| Formula | Space group | Theory | Result |
|---|---|---|---|
| BaCaFeN₂ | No. 12 | r2SCAN | average electron effective mass 2.70 m_e |
| GaGeNa | No. 194 | r2SCAN | in-plane (ab) electron effective mass 0.49 m_e; electron effective mass m_e* along the c direction 0.36 m_e |
| AsIrMnO₆ | No. 163 | r2SCAN+U | magnetic moment 0.3 μ_B/atom |
| CaMn₃O₁₃P₃ | No. 11 | r2SCAN+U | second-order elastic constant C46 2.8 GPa |
| C₁₀H₄S₄ | No. 20 | r2SCAN+rVV10 | a-axis hole mass m_h,a 1.9 m_e; effective hole mass along the crystallographic c axis 10 m_e |
| ClPbSeTl | No. 160 | r2SCAN+rVV10 | average electron effective mass 0.44 m_e |
| CaGeOSr₂ | No. 123 | r2SCAN | abs. cross section per particle volume (small sphere in water, 400–700 nm) 12 μm²/μm³; abs. cross section per particle volume (small sphere in water, 700–1350 nm) 4.3 μm²/μm³ |
| Be₂Ca₂CuP₃ | No. 194 | r2SCAN | Ca 3d PDOS at E_F (states/eV/Ca atom) 0.089; Cu 3d PDOS at E_F (states/eV/Cu atom) 0.016; P 3p PDOS at E_F (states/eV/P atom) 0.018 |
| Cu₄IrTa | No. 216 | r2SCAN | incompressibility 234 GPa |
| CaLaCo4B4 | P4/mmm | r2SCAN | formation energy from the elements -0.4 eV/atom |
| Ge3Si2O(PO4)6 | P-31c | r2SCAN | modulus of rigidity 59.9 GPa; elastic modulus 144 GPa; ν 0.20; crystal density 3.14 g cm⁻³; modulus of hydrostatic compression 78.4 GPa; universal anisotropy 0.19 |
| LaO₁₂Ta₄ | No. 229 | r2SCAN | CIE L* 43; a* value 1; CIELAB b* (+ yellow, − blue) -4; CIELAB chroma C* 4 |
| SSe₇Y₄ | No. 1 | r2SCAN | electron effective mass at 3° from the normal to the ab plane 0.57 m_e; m_e* perpendicular to that axis 0.34 m_e |
| ClScTe | No. 59 | HSE06 | computed minimum direct energy gap 1.36 eV; computed E_g (with SOC) 1.02 eV; computed smallest direct gap including spin–orbit coupling (SOC) 1.29 eV |
| AuBaPuS₃ | No. 63 | r2SCAN | V_zz(Ba) -2.04 ×10²¹ V/m²; Ba quadrupolar asymmetry parameter η_Q 0.66; magnitude of the Ba quadrupole coupling constant 11.6 MHz; max. NQR freq. (Ba) 6.22 MHz |
| Ba₃CrO₉Sb₂ | No. 164 | r2SCAN | Curie temperature T_C 172 K; mean-field critical temperature 238 K; asymptotic Curie temperature 238 K; magnon band width 51 meV |
| Ga₄Se₇Sn | No. 31 | r2SCAN+rVV10 | occupation n_4p per Se atom 4.4; normalized first moment of the occupied Se 4p projected density of states about the VBM -2.49 eV |
| Cr2(PO4)(P2O7) | C2/c | r2SCAN+U | V_zz(Cr) 2.43 ×10²¹ V/m²; Cr quadrupolar asymmetry parameter η_Q 0.22; magnitude of the Cr quadrupole coupling constant 8.81 MHz; max. NQR freq. (Cr) 4.44 MHz |
| BaH₆Si | No. 166 | r2SCAN | formation energy from the elements -0.3 eV/atom |
| In2S3 | Cmc21 | r2SCAN+rVV10 shifted to the HSE06 gap | computed energy difference ΔE (absorption onset minus band gap) 0.21 eV; optical absorption edge at 10 μm⁻¹ (direct transitions only) 3.62 eV; direct optical absorption coefficient α at λ = 589 nm 0.00 per μm; theoretical maximum power conversion efficiency of a 0.5 μm thick solar cell from direct absorption 12.4 % |
| MgRh₅Y₄ | No. 123 | r2SCAN | mean net atomic charge of Y from Bader analysis 1.60 e; mean net atomic charge of Mg from Bader analysis 1.57 e; mean net atomic charge of Rh from Bader analysis -1.59 e |
| Y4NS2 | R-3m | r2SCAN | V_zz(N) -0.28 ×10²¹ V/m²; N quadrupolar asymmetry parameter η_Q 0.00; magnitude of the N quadrupole coupling constant 0.137 MHz; max. NQR freq. (N) 0.103 MHz; V_zz(S) 1.17 ×10²¹ V/m²; S quadrupolar asymmetry parameter η_Q 0.00 |
| Li2V3SbO8 | R-3m | r2SCAN+U | modulus of the V atomic spin moment with SO coupling 1.52 μB |
| Pt₂RuTa | No. 123 | r2SCAN | imaginary dielectric function ε_2 (interband only) at 0.5 eV 16; imaginary dielectric function ε_2 (interband only) at 0.75 eV 31; imaginary dielectric function ε_2 (interband only) at 1 eV 38; imaginary dielectric function ε_2 (interband only) at 1.25 eV 35; imaginary dielectric function ε_2 (interband only) at 1.5 eV 27; imaginary dielectric function ε_2 (interband only) at 2 eV 43 |